According to DFT-HSE06, Nb$_2$TiBaO$_8$ [P$\bar{3}$m1, No. 164] has a calculated electronic band gap of 4.60 eV.
At the r2SCAN+rVV10 level, zircon-type LuVO4 [I41/amd] shows a calculated electronic band gap of 3.32 eV. In the lab, LuVO4 (I41/amd) shows a band gap of 3.8 eV (single crystal).
According to DFT-HSE06, FeLa$_2$LiO$_6$ [R$\bar{3}$, No. 148] (remark: not the ground state; doubtful: two programs disagree under PBEsol) has a calculated electronic band gap of 2.65 eV.
According to DFT-HSE06, SnHf$_2$Sb$_3$ [P$\bar{4}$m2, No. 115] (biaxial ε$_∥$ = +0.75%, (100) plane) has a calculated electronic band gap of 0.00 eV.
According to PBEsol+D3(BJ), InCu$_2$ [Cmcm, No. 63] (+1.5% equibiaxial strain in (001), other strain components zero) has a calculated electronic band gap of 0.00 eV.
At the DFT-r2SCAN level, HfLaGe [Fmmm, No. 69] shows a calculated electronic band gap of 0.00 eV.
At the DFT-HSE06 level, CsGeTeS$_2$ [P1, No. 1] shows a calculated electronic band gap of 2.11 eV.
According to DFT-r2SCAN, LaKO$_2$ [R$\bar{3}$m, No. 166] (at a pressure of 7.5 GPa) has a calculated electronic band gap of 4.04 eV.
According to r2SCAN50, SrMn2NAs [Cmcm] has a calculated electronic band gap of 3.73 eV.
At the HSE12s+SOC level, Al$_3$Cu$_2$PdZr$_3$ [P$\bar{6}$2m, No. 189] shows a calculated electronic band gap of 0.00 eV.
At the r2SCAN+rVV10+SOC level, MoB (molybdenum monoboride) [I4$_1$/amd, No. 141] (+1.6% equibiaxial strain in (100), other strain components zero) shows a calculated electronic band gap of 0.00 eV. Measurements on unstrained MoB (α, I41/amd) find a band gap of 0 eV (metallic, no gap).
According to GW (G0W0@HSE06), ordered Mg$_{0.4}$Zn$_{0.6}$O [Cm, No. 8] (in the unit cell of Cd$_2$Zn$_3$O$_5$) has a calculated electronic band gap of 3.54 eV. In the lab, Mg0.4Zn0.6O (alloy, wurtzite, P63mc) shows an optical gap of 4.35 eV (film, 298 K, approximate, excitonic absorption edge, barrier layers, optical transmittance).